DFT results

With r²SCAN, we obtain for SrRh2P2 (I4/mmm, no. 139) a shear elastic modulus of 40 GPa and a Young's modulus (Y) of 106 GPa.